Task: estimate the LC-ωPBE-D3(BJ)/SMD//B3LYP-D4 with no outer waters result for the complex-formation equilibrium Ag(H2O)5⁺ + C3H2O4²⁻ = Ag(C3H2O4)(H2O)2⁻ + 3 H2O in aqueous medium (ligand, in any protonation state: malonate) (remark: the same calculation in ωB97M-V/SMD missed its lab check; the method's mean absolute error on like measurements is 8.8 log units; a structure keeps a stray imaginary mode).
Answer: decadic logarithm of the complexation constant at 25 °C 7.7

Task: estimate the PBEsol on HSE06 geometries result for Cu on Hf's site in HfZrO4 (Pc) (polar orthorhombic phase, Hf and Zr in alternate (001) planes, charge -2, spin 1/2, about C1 symmetry, nucleus: O with 1 Cu at 1.99 Å, 1 Hf at 2.08 Å and 1 Zr at 2.09 Å, 1.99 Å from the atom with the most spin, mean of 2 alike) (remark: the sign means little, as η is near 1).
Answer: nuclear quadrupole coupling constant of ¹⁷O -3.06 MHz

Task: estimate the LAK ΔSCF on r2SCAN geometries result for an O atom (neighbours In at 2.11 Å (which has 6 O), In at 2.16 Å (6 O), In at 2.17 Å (6 O), In at 2.21 Å (6 O)) in underdense amorphous InGaZnO4 of density 5.53 g/cm³ (defect-free, melt-quenched sample 6) (remark: not checked against measurements; a learned potential made the glass).
Answer: O 1s chemical shift in binding energy, referenced to the average of all O sites in the defect-free film -0.13 eV

Q: What does DFT (r2SCAN) give for an In atom (bonded to 5 O; 3.64 Å from the defect) at interstitial H (charge -1; as a hydroxyl; nearest metals In at 2.7 Å, In at 2.7 Å, In at 3.0 Å, In at 3.3 Å and In at 3.5 Å) in amorphous In-Ga-Zn-O (In:Ga:Zn = 3:1:1) (remark: such values missed their lab check, which had only other elements; a learned potential made the glass; it may ionize in a larger cell; metals trap two of the electrons, and in HSE06 such forms are almost never as stable as charge +1)?
A: The QCC C_Q for In-115 is 261 MHz and the quadrupole asymmetry parameter η is 0.54.

Task: estimate the r2SCAN ΔSCF on r2SCAN+rVV10 geometries result for a surface Mo atom (bonded to 10 Mo, and to O of the adsorbate; 0.1 Å above the adsorbate-free surface's top heavy atom; one of 3 alike) beside the adsorbed product of the step OH* → O* + H* (earlier: OH is adsorbed alone) on uncovered (110) face of molybdenum (at a coverage of 0.89/nm²) (remark: the product may have lower forms).
Answer: Mo 3d5/2 binding energy (referenced to the Fermi level, calibrated to one measured line) 228.01 eV, molybdenum 3d5/2 core-electron binding energy shift (ΔCEBE) from the same level in the substrate 0.11 eV, Mo 3d5/2 BE shift from the substrate line (initial-state part only) 0.26 eV and final-state contribution to the Mo 3d5/2 core-level shift relative to the substrate peak -0.15 eV

Task: estimate the hybrid DFT (HSE06) result for F on O's site in alpha-Al2O3 (R-3c) (in its lowest form at each charge) (remark: not checked against measurements).
Answer: (+1/-1) charge transition level above the VBM at -1.5% hydrostatic volume change 7.613 eV, (+1/-1) charge transition level above the VBM at +1.5% hydrostatic volume change 7.472 eV, defect level E(+1/-1) − Ev, (001) biaxial strain of -2% 7.669 eV, defect level E(+1/-1) − Ev, (001) biaxial strain of +2% 7.168 eV, thermodynamic transition level (+1/-1) relative to the valence band maximum, uniaxial stress along [100] giving -1% strain, energetically preferred orientation 7.548 eV and thermodynamic transition level (+1/-1) relative to the valence band maximum, uniaxial stress along [100] giving +1% strain, energetically preferred orientation 7.457 eV

Q: What does PBE0-D3(BJ)//ωB97X-D3(BJ) give for dissociative electron attachment to gas-phase AgCl(NH3) yielding Cl⁻ and Ag(NH3) (remark: not checked against measurements)?
A: The 0 K thermochemical limit for the reaction is 0.60 eV.

Task: estimate the DFT (r2SCAN) result for Nb-site Mg (Mg_Nb) in Al3Nb (I4/mmm, #139) (Strukturbericht D0_22).
Answer: relaxation volume in a 256-site supercell 5.5 Å^3, d_min(defect–Al) 2.76 Å and net atomic charge of the Mg defect atom from Bader analysis 1.58 e

Task: estimate the DFT (PBEsol) result for wurtzite AlN with Zn on 2.08% of the cation sites and O on 2.08% of the anion sites (stress-free, one quasi-random Al47ZnN47O cell, single domain) (remark: not checked against measurements).
Answer: stiffness matrix element C11 372 GPa, stiffness matrix element C12 135 GPa, stiffness matrix element C13 106 GPa, stiffness matrix element C33 351 GPa and stiffness matrix element C44 109 GPa

Q: What does r2SCAN+rVV10 give for a t-HfO2 (001) slab in vacuum (P42/nmc, 6 cation layers) (indexed in a 3.6 × 3.6 × 5.2 Å basis, double-sided H2O adsorption, 2 per side per 25 Å² cell) (remark: this method missed its lab check; the film left that phase as it relaxed, and what it became depends on the search)?
A: The E_ads per H2O on the clean slab (negative if exothermic) is -1.697 eV.

Task: estimate the DFT (r2SCAN) result for an O atom (bonded to 2 Ga and 1 Zn; 2.82 Å from the defect) at an O vacancy holding one H (charge +1; as H on metal; the missing O was bonded to 3 Ga; nearest metals Ga at 1.8 Å, Ga at 2.0 Å, Ga at 2.3 Å, Ga at 3.3 Å and Zn at 3.4 Å) in a-Ga-Zn-O (cation ratio Ga:Zn = 2:1) (remark: such values missed their lab check; a learned potential made the glass).
Answer: nuclear quadrupole coupling constant C_Q of ¹⁷O 5.91 MHz and quadrupole asymmetry parameter η 0.60

Task: estimate the LC-ωPBE-D3(BJ)/SMD//B3LYP-D4 result for Si–Si bond rupture on H₂O attack in aqueous medium (silicon represented by the cluster SiH2(OH)–SiF3) (microsolvated by 3 additional waters, in pure water, associative channel) (remark: this method missed its lab check).
Answer: Gibbs free energy of association of the separated reactants into the reactant complex at 25 °C 15.4 kJ/mol, ΔG of the first intermediate (adduct) vs. separated reactants at 25 °C 32.7 kJ/mol, relative free energy at 25 °C of the adduct formed as the second intermediate, with the sum of the isolated reactants set to zero 55.9 kJ/mol, ΔG(INT3) vs. separated reactants (bond broken, new group on the center, 25 °C) 53.2 kJ/mol and ΔG of the product complex vs. separated reactants (25 °C) -83.3 kJ/mol

Q: What does transition-state theory on r2SCAN+rVV10 give for the reaction Hf(OtBu)4 → C16H35HfO4* + H* (by C-H scission; Hf(OtBu)4 = tetrakis(tert-butoxo)hafnium) at a full inhibitor layer of butylphosphonic acid (bound by BuPO3H2 → PC4H10O3* + ½ H2; 5.7 per nm²) on clean (0001) facet of Ru (1.57 nm² surface unit cell, gas-phase pressure of 10 Pa) (remark: not checked against measurements; a surface atom is drawn up, over an unknown barrier; from a constrained structure, not a true saddle; its electronic state is in doubt; the reference layer relaxed to a lower form; with estimated vibrations)?
A: The base-10 logarithm of the Arrhenius A factor for reaction from the adsorbed precursor state in s⁻¹ at 250 °C is 11.4 and the log10[k(250 °C)/s⁻¹] for the adsorbed precursor state reacting is -73.0.

Task: estimate the PBEsol at r2SCAN's lattice result for B on C's site next to O on C's site in 4H-SiC (P63mc) (4H polytype, charge -1, C1 symmetry, atom: the defect's O, with 2 Si as neighbours).
Answer: Einstein wavenumber ν̃_E in the stiffest direction with the remaining atoms held fixed 792 1/cm

Q: What does B3LYP-D4/C-PCM give for the first intermediate in the aqueous cleavage of the Ge-O bond of GeCl3-OGeH3 (a cluster model of GeO2) by acid hydrolysis with H3O⁺ (3 further explicit waters, etchant at 1 mol/L, associative path; at this point: adduct)?
A: The Ge–O_LG distance (LG: leaving group) is 1.785 Å.

Q: What does r2SCAN+rVV10//rev-vdW-DF2 give for cyclo[C(CH2CH3)CH2CH2CH2CH2] adsorbed on Al/Ni-terminated NiAl(110) (remark: the same calculation in rev-vdW-DF2 missed its lab check)?
A: The formation energy with CH4(g) and H2(g) as reference states is 5.98 eV.